Simulation summary

formula; space group; case; lab value; method; remark; result
zinc-blende SiGe; F-43m; -; Si0.5Ge0.5 (alloy, amorphous): optical gap = 1.43 eV (film, hydrogenated a-Si,Ge:H, about 50 at.% Ge, magnetron sputtered, Tauc plot); HSE; -; "theoretical maximum bandgap in the neighbourhood of the Fermi energy 1.226 eV; theoretical energy of the lowest unoccupied state relative to the highest occupied state 1.226 eV"
Sn₂PtSe₆; C2/m; -; -; r²SCAN+rVV10; -; "theoretical maximum bandgap in the neighbourhood of the Fermi energy 0.712 eV; theoretical energy of the lowest unoccupied state relative to the highest occupied state 0.712 eV"
ScTiP; P4/nmm; neutral N in an interstitial position (Nᵢ), 48-site supercell, all Δμ = 0 relative to the elemental phases; -; GGA-PBEsol; -; formation energy -1.90 eV
Ag₃ZnIn₈ (111); Pm3̄m; film thickness 3.8 Å; -; r²SCAN; doubtful; electronic DOS in a window of about ±0.2 eV centered on the Fermi energy 0.204 states/eV per atom
Pt₄InP; P4/mmm; neutral P vacancy (VP), 24 atoms per supercell; -; GGA-PBEsol; -; electronic DOS in a window of about ±0.4 eV centered on the Fermi energy 0.448 states/eV per atom
thortveitite-type Sc2Ge2O7; C2/m; (110) surface, 15.4 Å film; -; TM; -; theoretical bandgap energy 4.10 eV
Sn₆S₂SeTe₃; C2/m; Br substituting for Te (BrTe) (site 2 of 2), substituted fraction x = 1/9; -; GGA-PBEsol; doubtful; ΔE_sub -0.28 eV
LiRaFeF₆; P312; neutral F vacancy (VF), 27 atoms per supercell; -; r²SCAN; -; "total magnetic moment per cell 14 μB; highest spin magnetic moment among all atomic sites 4.089 μB"
HfTa; Pm3̄m; -; -; HSE; -; bulk modulus 141 GPa
rhombohedral perovskite LaAlO₃; -; -; band gap = 5.6 eV (perovskite); HSEsol; -; "theoretical maximum bandgap in the neighbourhood of the Fermi energy 5.230 eV; theoretical energy of the lowest unoccupied state relative to the highest occupied state 5.230 eV"
RbKScSbTe4; P2/m; -; -; DFT-LDA; doubtful: it includes the strain energy of another functional's geometry; energy of mixing ΔE_mix (reference states: K₂ScSbTe₄ and Rb₂ScSbTe₄, both in space group P2/m) 5.321 meV atom⁻¹
Ru₂CoCu₂Al₅; P4mm; -; -; r²SCAN; -; "lattice constant a 2.967 Å; unit-cell edge length c 14.54 Å"
CdSnZnO₃; P2₁/m; Ga substituting for Zn (GaZn), substituted fraction x = 1/4; -; r²SCAN+rVV10; -; ΔE_sub -0.23 eV
Sc2IrCo; Fm-3m; neutral Co vacancy, 32-atom cell; -; HISS; -; "electronic DOS in a window of about ±0.4 eV centered on the Fermi energy 0.380 states/eV per atom; spin polarization near EF -12.21 %; total magnetic moment per cell 3.253 μB; highest spin magnetic moment among all atomic sites 1.790 μB"
Ba₂CdAsBi; Cmc2₁; C substituting for As (CAs), substituted fraction x = 1/6; -; HSE; doubtful: it includes the strain energy of another functional's geometry; ΔE_sub 5.46 eV
PtS₂Cl₂; C2/m; 2D sheet, 4L; -; rVV10; -; energy of cleavage 0.37 J m⁻²
Pd₂₀Te₇; R3̄; Zn substituting for Pd (ZnPd) (site 3 of 4), substituted fraction x = 1/20; -; r²SCAN; -; "lattice constant a 12.03 Å; unit-cell edge length c 11.18 Å; mean distance between the dopant and its 10 nearest neighbours 2.843 Å; relative change in volume per atom 0.361 %"
BeAs₂; C2/c; -; -; HSE12s; -; "theoretical maximum bandgap in the neighbourhood of the Fermi energy 1.030 eV; theoretical energy of the lowest unoccupied state relative to the highest occupied state 1.030 eV"
PbSe₂; I4/mcm; C substituting for Se (CSe), doped with 6.25% carbon; -; r²SCAN; -; "lattice constant a 6.423 Å; unit-cell edge length c 7.760 Å; mean dopant–nearest-neighbour distance 1.847 Å; relative change in volume per atom -2.235 %"
AlPSiS; -; sheet; -; r²SCAN+D4; doubtful; ionization energy 6.49 eV
SrCaZn₂Sn₂; P3m1; Ba substituting for Sr (BaSr), substituted fraction x = 1/4; -; HSE; doubtful: it relaxed to a cell whose proportions differ from the given one's by over 8%; electronic DOS in a window of about ±0.4 eV centered on the Fermi energy 0.138 states/eV per atom
Ca₂Cu₄SiGe; P3̄m1; -; -; PET-OMAD-S (machine-learned potential); without LO-TO splitting; highest-frequency Γ mode without LO–TO splitting 330 cm-1
Rb₂SrZn₂Se₃S; Cm; -; -; r²SCAN; -; "volumetric mass density 4.163 g/cc; average nearest-neighbor distance ⟨dNN⟩ 2.727 Å; lattice constant a 16.16 Å; b 4.198 Å; unit-cell edge length c 8.335 Å; interaxial angle β in the conventional cell 111.8 °"
HCuOF; P2₁/c; -; -; HSE; -; "lattice constant a 5.088 Å; b 6.427 Å; unit-cell edge length c 5.333 Å"
Pt2GaSi; P21/m; neutral Ga interstitial, 32-atom cell, from the pure elements; -; rev-vdW-DF2; doubtful: it includes the strain energy of another functional's geometry; formation energy 2.98 eV
alpha-MoB2; P6/mmm; Pd substituting for Mo, 6.25% Pd; -; HSE; -; electronic DOS in a window of about ±0.4 eV centered on the Fermi energy 0.342 states/eV per atom
K₃InBr₄; I4/mmm; -; -; GGA-PBEsol; -; "harmonic mean of the directional hole effective masses 0.379 m_e; polycrystalline shear modulus in the Voigt-Reuss-Hill approximation 7.62 GPa; E_VRH 19.88 GPa; elastic stiffness c11 39.74 GPa; elastic stiffness c12 5.56 GPa; elastic stiffness c13 5.66 GPa"
AlB2-type YSi₂ (101̄1); -; film thickness 10.4 Å; -; r²SCAN+SOC; -; electronic DOS in a window of about ±0.2 eV centered on the Fermi energy 0.417 states/eV per atom
In₂Al₂N₃As; Pm; neutral Al on the In site (AlIn) (site 2 of 4), 32 atoms per supercell; -; r²SCAN+D3(BJ)-ATM; -; electronic DOS in a window of about ±0.4 eV centered on the Fermi energy 0.104 states/eV per atom
ScAu5; P-62m; (10-10) surface, 8.6 Å film; -; SG4; -; electronic DOS in a window of about ±0.2 eV centered on the Fermi energy 0.344 states/eV per atom
MgAg2GeSe4; I-4; (100) surface, 14.8 Å film; -; DFT-LDA; -; ionization energy 6.05 eV
Rh₃NiAl₆ (112̄0); P3m1; film thickness 8.2 Å; -; GGA-PBEsol; -; surface energy γ 1.77 J m⁻²